Computed values

At the ωB97M-V//r²SCAN+rVV10 level, AlMe3 adsorbed on hydroxylated hexagonal La2O3(0001), with 10.0 OH per nm² (coverage 0.83 per nm², intact) (remark: not checked against measurements; one of several forms of this termination; counts from the monomer, though the vapour can be largely dimers; the surface is metastable, as it has a lower form; a bond of the surface opens) shows an adsorption energy E<sub>ads</sub> (negative = exothermic) of -2.38 eV. According to ωB97M-V//r²SCAN+rVV10, EtI adsorbed on hydroxylated α-Al2O3(0001), with 15.3 bridging OH per nm² (coverage 0.73 per nm², intact) (remark: not checked against measurements) has an adsorption energy E<sub>ads</sub> (negative = exothermic) of -0.55 eV. According to ωB97M-V//r²SCAN+rVV10, neopentane adsorbed on α-cristobalite SiO2(101) with 4.9 single silanols per nm² (coverage 0.61 per nm², intact) (remark: the same calculation in r2SCAN+rVV10 missed its lab check) has an adsorption energy E<sub>ads</sub> (negative = exothermic) of -0.36 eV. According to optB88-vdW//rev-vdW-DF2, HBr adsorbate on Mo<sub>5</sub>Si<sub>3</sub>(110), Si-terminated (remark: the same calculation in rev-vdW-DF2 missed its lab check) has an E<sub>ads</sub> (negative if bound) of -0.34 eV. According to r²SCAN+rVV10, AlHMe2 adsorbed on bare Cu(111) (coverage 1.14 per nm², intact) (remark: this method missed its lab check; counts from the monomer, though the vapour can be largely dimers) has an adsorption energy E<sub>ads</sub> (negative = exothermic) of -1.75 eV. At the rev-vdW-DF2 level, CH<sub>3</sub>CCH(ads) on HfN(100) with Hf/N termination (remark: this method missed its lab check; the program warned about an electronic state) shows an E<sub>ads</sub> (negative if bound) of -1.65 eV and an E<sub>f</sub> (vs. CH<sub>4</sub>(g), H<sub>2</sub>(g)) of 3.18 eV. According to RPBE//rev-vdW-DF2, SiClI<sub>3</sub> adsorbate on NbSi<sub>2</sub>(10-12), Si-terminated (remark: the same calculation in rev-vdW-DF2 missed its lab check) has an E<sub>ads</sub> (negative if bound) of 0.33 eV and a ΔE<sub>form</sub> (ref. HCl(g), SiH<sub>4</sub>(g), HI(g), H<sub>2</sub>(g)) of -2.07 eV. At the ωB97M-V//r²SCAN+rVV10 level, B<sub>2</sub>H<sub>6</sub> on Si(110) terminated by one H atom per surface Si atom (coverage 0.80 per nm², intact) (remark: not checked against measurements) shows an adsorption energy E<sub>ads</sub> (negative = exothermic) of -0.23 eV. According to HSE06-D3//r²SCAN+rVV10, Hf(NEt2)4 adsorbed on amorphous HfO2 with 6.7 OH per nm² (coverage 0.42 per nm², intact) (remark: not checked against measurements; one small patch, and a learned potential made the glass; at best metastable, as a reacted form is lower in r2SCAN+rVV10) has an adsorption energy E<sub>ads</sub> (negative = exothermic) of -1.72 eV. At the r²SCAN+rVV10//rev-vdW-DF2 level, HI on Cl-precovered Ru(0001) (7.9 Cl/nm²) (1.02 nm² cell) (remark: the same calculation in rev-vdW-DF2 missed its lab check on clean surfaces; an adsorbed state may be short-lived) shows an E<sub>ads</sub> (negative if bound) of -0.21 eV. At the rev-vdW-DF2 level, SiO_ads on iridium (211) (remark: this method missed its lab check) shows an E<sub>ads</sub> (negative if bound) of -3.97 eV and a formation energy (gas-phase references: H<sub>2</sub>O, SiH<sub>4</sub>, H<sub>2</sub>) of -2.66 eV. According to RPBE, NH3 adsorbed on TiN(111), with a full layer of O in the places of the next N (coverage 1.08 per nm², intact) (remark: not checked against measurements; the slab relaxes otherwise than in r2SCAN+rVV10; an idealized termination) has an adsorption energy E<sub>ads</sub> (negative = exothermic) of -0.47 eV. According to rev-vdW-DF2, CH<sub>3</sub>NCH<sub>2</sub>_ads on molybdenum (321) (remark: this method missed its lab check) has an E<sub>ads</sub> (negative if bound) of -2.66 eV and a formation energy (gas-phase references: CH<sub>4</sub>, NH<sub>3</sub>, H<sub>2</sub>) of 0.45 eV. At the r²SCAN+rVV10 level, HfI4 adsorbed on Co(0001), with a full layer of H in fcc hollows (coverage 1.19 per nm², intact) (remark: not checked against measurements) shows an adsorption energy E<sub>ads</sub> (negative = exothermic) of -0.70 eV. According to r²SCAN+rVV10//rev-vdW-DF2, N<sub>2</sub> adsorbate on RuAl(100), Al-terminated (remark: the same calculation in rev-vdW-DF2 missed its lab check) has an E<sub>ads</sub> (negative if bound) of -0.71 eV and an E<sub>f</sub> (vs. NH<sub>3</sub>(g), H<sub>2</sub>(g)) of 1.28 eV. According to RPBE-D3//r²SCAN+rVV10, clean Si<sub>0.5</sub>Ge<sub>0.5</sub>(100)-p(2×2) with buckled dimers and adsorbed O<sub>3</sub> (coverage 0.82 per nm², intact) (remark: the same calculation in r2SCAN+rVV10 missed its lab check; one random arrangement of the alloy; at best metastable, as a reacted form is lower in r2SCAN+rVV10) has an adsorption energy E<sub>ads</sub> (negative = exothermic) of -3.54 eV.